Computed values

RbCd(NO<sub>2</sub>)<sub>3</sub> (R3) by hybrid DFT (HSE06) -> computed bandgap energy 4.1 eV